triclinic Cr2Ta2C3 (space group #2), W_Ta, 1 in 10 / HSEsol / density of states within about 0.4 eV of the Fermi level: 0.323 states/eV per atom
monoclinic Ti4VGe3 (space group #15), Mn_V, 1 in 4 / HSE06 hybrid DFT / density of states within about 0.4 eV of the Fermi level: 0.453 states/eV per atom
cubic V6IrNi (space group #200), Fe_Ir, 1 in 4 / HSE06 hybrid DFT / density of states within about 0.4 eV of the Fermi level: 0.654 states/eV per atom
orthorhombic Mo2Ru3Co3 (space group #38), Va_Mo (q = 0) (site 1 of 2), 32-atom cell / DFT (PBEsol) / density of states within about 0.4 eV of the Fermi level: 1.094 states/eV per atom